compound & space group & case & method & result \\
\hline
Al$_{3}$Cr$_{4}$Hf & P4/mmm & - & LDA & density of states within about 0.2 eV of the Fermi energy 0.713 states/eV per atom; spin polarization near E$_{F}$ -16.50 %; maximum spin magnetic moment on a single atom 2.579 Bohr magnetons \\
NbS & P4/nmm & - & vdW-DF3-opt2 & density of states within about 0.2 eV of the Fermi energy 0.670 states/eV per atom \\
Sn$_{4}$InCo$_{2}$Au & P-3m1 & - & HSE06 & density of states within about 0.2 eV of the Fermi energy 0.383 states/eV per atom \\
AlMn$_{3}$Cr$_{2}$ & P4/mmm & - & WC & density of states within about 0.2 eV of the Fermi energy 0.698 states/eV per atom \\
Hf2ZrN2 & R3m & at 5 GPa & HSE06 & density of states within about 0.2 eV of the Fermi energy 0.215 states/eV per atom \\
WS$_{2}$ & R-3m & - & optPBE-vdW & density of states within about 0.2 eV of the Fermi energy 0.427 states/eV per atom; Fermi velocity averaged over the Fermi surface 4.397 10⁵ m/s \\
Al$_{3}$PtTa$_{2}$ & R-3m & - & LDA & density of states within about 0.2 eV of the Fermi energy 0.420 states/eV per atom \\
HfTiNaTe$_{4}$ & Cm & - & PBEsol & density of states within about 0.2 eV of the Fermi energy 0.626 states/eV per atom \\
NbSi$_{2}$O$_{6}$ & P-31m & [0001] axis strained uniaxially by +1.5% & r2SCAN & density of states within about 0.2 eV of the Fermi energy 0.659 states/eV per atom; strain energy per atom 2.088 meV atom⁻¹; stress along the uniaxial loading direction (positive for tension) 4.944 GPa \\
Sc$_{2}$SbSe & Pmmn & - & LDA & density of states within about 0.2 eV of the Fermi energy 0.503 states/eV per atom \\
Ga$_{2}$Ni$_{4}$GdLa & P-6m2 & - & PBEsol & density of states within about 0.2 eV of the Fermi energy 0.641 states/eV per atom; spin polarization near E$_{F}$ 0.58 %; maximum spin magnetic moment on a single atom 6.944 Bohr magnetons \\
MnAg$_{2}$I$_{6}$ & Fm-3m & - & MS1 & density of states within about 0.2 eV of the Fermi energy 0.210 states/eV per atom; spin polarization near E$_{F}$ 2.42 %; maximum spin magnetic moment on a single atom 3.287 Bohr magnetons \\
CsCl-type RuTi & - & - & AM05 & density of states within about 0.2 eV of the Fermi energy 0.262 states/eV per atom; Fermi velocity averaged over the Fermi surface 6.928 10⁵ m/s; Hill shear modulus 118.2 GPa; VRH-averaged elastic modulus E 304.2 GPa; C$_{11}$ 456.9 GPa; C$_{12}$ 127.8 GPa \\
Cu$_{2}$CaSrAs$_{2}$ & P-3m1 & - & WC & density of states within about 0.2 eV of the Fermi energy 0.116 states/eV per atom \\
Fe2PtPd2Ni2 & C2/m & - & PBEsol & density of states within about 0.2 eV of the Fermi energy 0.916 states/eV per atom; spin polarization near E$_{F}$ -69.86 %; maximum spin magnetic moment on a single atom 2.962 Bohr magnetons \\
Ni$_{2}$Ag$_{2}$W & C2/m & - & r2SCAN & density of states within about 0.2 eV of the Fermi energy 0.371 states/eV per atom \\
GaAlZnNiSc$_{4}$ & R3m & - & PBEsol & density of states within about 0.2 eV of the Fermi energy 0.628 states/eV per atom \\
GaNiAgTi & F-43m & - & PBEsol & density of states within about 0.2 eV of the Fermi energy 0.515 states/eV per atom; Fermi velocity averaged over the Fermi surface 3.330 10⁵ m/s; Hill shear modulus 23.53 GPa; VRH-averaged elastic modulus E 67.18 GPa; C$_{11}$ 157.3 GPa; C$_{12}$ 152.9 GPa \\
MoTiY$_{2}$CSi$_{2}$ & Cm & - & MN15-L & density of states within about 0.2 eV of the Fermi energy 0.498 states/eV per atom \\
Ga$_{2}$MoW$_{2}$ & P4/mbm & - & PBEsol & density of states within about 0.2 eV of the Fermi energy 0.691 states/eV per atom \\
T′-La2CuO4 & I4/mmm & +3.6% shear strain between [001] and [110] & PBEsol & density of states within about 0.2 eV of the Fermi energy 0.146 states/eV per atom; strain energy per atom 2.691 meV atom⁻¹; τ$_{shear}$ 1.708 GPa \\
Pd$_{6}$InTe & P4/mmm & under uniaxial strain of +2% in the [110] direction, other dimensions fixed & optB88-vdW & density of states within about 0.2 eV of the Fermi energy 0.634 states/eV per atom; strain energy per atom 3.778 meV atom⁻¹; stress along the uniaxial loading direction (positive for tension) 3.407 GPa \\
AlTi$_{2}$C MAX phase & P6$_{3}$/mmc & +4.5% (10-10) biaxial strain & HSE03 & density of states within about 0.2 eV of the Fermi energy 0.272 states/eV per atom; strain energy per atom 55.52 meV atom⁻¹; avg. in-plane stress (+ = tension) 13.13 GPa \\
Al$_{4}$Cu$_{2}$Co & C2/m & +2% (001) biaxial strain & LDA & density of states within about 0.2 eV of the Fermi energy 0.527 states/eV per atom \\